Simulation summary

compound, space group, system, functional, remark, result, experimental value
cubic Na₂LiAlH₆, No. 225, -, GGA-PBEsol, without LO-TO splitting, highest phonon wavenumber at q = 0 (without LO–TO splitting) 1647 cm^-1, -
NbTa3P4, Pm, -1.2% uniaxial strain along [100], GGA-PBE, -, atomic volume 16.2 Å^3/atom, -
tetragonal InAlPSb, No. 115, -, PBEsol+D3(BJ), -, atomic volume 26.6 Å^3/atom, -
hexagonal ZrNbN₂, No. 187, -, GGA-PBEsol, -, density ρ 6.771 g cm⁻³; average nearest-neighbor distance ⟨d_NN⟩ 2.127 Å; cell length a 3.683 Å; c-axis length 4.428 Å; ⟨d⟩ from the Nb site to its 5 NNs 2.162 Å, -
hexagonal VMoN₂, No. 187, -, rSCAN, -, N(E) within ~0.2 eV of E_F 0.393 states/eV per atom; average Fermi velocity 3.802 10⁵ m/s, -
monoclinic TaVSe₅, No. 6, -, LDA, -, formation energy -0.35 eV per atom, -
hexagonal InAlTe₃, No. 194, -, HSE06+D3(BJ), -, computed bandgap energy 0.00 eV, -
monoclinic CdSbS₂Br, No. 12, -, r2SCAN+D4, -, computed lowest direct band-gap energy E_dir 1.856 eV, -
tetragonal hafnium(IV) oxide (HfO₂), No. 137, -3% biaxial strain in the (110) plane, GGA-PBE, without LO-TO splitting, highest phonon wavenumber at q = 0 (without LO–TO splitting) 688 cm^-1, "unstrained HfO2 (monoclinic, P21/c): highest zone-centre phonon = 774 cm⁻¹ (highest Raman-active mode, Raman spectroscopy)"
tetragonal Sr₂HfRuO₆, No. 123, -, r²SCAN, -, total magnetic moment per atom 0.20 μB per atom, -
BiNbSe4, P-4m2, -, revTPSS, doubtful, N(E) within ~0.2 eV of E_F 0.325 states/eV per atom, -
tetragonal SrTaO₂Se, No. 123, -, PW91, doubtful: it includes the strain energy of another functional's geometry, formation energy -2.12 eV per atom, -
NiSn, Pnma, -1.5% uniaxial strain along [001], GGA-PBEsol, -, computed bandgap energy 0.00 eV, -
rhombohedral NaSbS₃, No. 161, -, GGA-PBEsol, -, computed lowest direct band-gap energy E_dir 0.380 eV, -
trigonal Pd₂In₂Bi, No. 156, -, GGA-PBE, -, atomic volume 22.4 Å^3/atom, -
rhombohedral Hf₃Zr₂N₅, No. 166, -1.5% biaxial strain in the (0001) plane, GGA-PBEsol, -, N(E) within ~0.2 eV of E_F 0.309 states/eV per atom; elastic strain energy 8.301 meV per atom; mean biaxial stress (tension positive) -7.575 GPa, -
monoclinic Ta₂Nb₂CN₃, No. 8, -, GGA-PBE, -, formation energy -0.90 eV per atom, -
Ga5AlP4As2, P3m1, -0.8% uniaxial strain along [11-20], HSE06@PBE, -, computed lowest direct band-gap energy E_dir 1.539 eV, -
orthorhombic LiCuS₂, No. 58, -4.5% biaxial strain in the (010) plane, PET-OMAD-S+D3(BJ) (machine-learned potential), -, atomic volume 13.8 Å^3/atom, -
trigonal Bi₈Se₃Te, No. 156, -, LDA, -, atomic volume 30.7 Å^3/atom, -
rock-salt NbC, Fm-3m, "+1.6% biaxial strain in the (001) plane, other dimensions held", GGA-PBE, without LO-TO splitting, highest phonon wavenumber at q = 0 (without LO–TO splitting) 516 cm^-1, "unstrained NbC (Fm-3m): zone-centre TO phonon = 17 THz (zone-centre optical mode, TO and LO not distinguished)"
tetragonal aluminium orthophosphate (AlPO₄), No. 82, +1% biaxial strain in the (001) plane, HSE06@PBE, -, computed bandgap energy 7.61 eV, unstrained AlPO4 (phase not stated): optical gap = 8.1 eV
hexagonal boron monoarsenide (BAs), No. 186, on the lattice of BP, GGA-PBEsol, -, B_0 262 GPa, "unstrained BAs (cubic, F-43m): bulk modulus = 142 GPa (single crystal)"
CuPt-ordered InGaSb₂, -, -0.75% biaxial strain in the (0001) plane, PET-OMat-S (machine-learned potential), without LO-TO splitting, highest phonon wavenumber at q = 0 (without LO–TO splitting) 195 cm^-1, -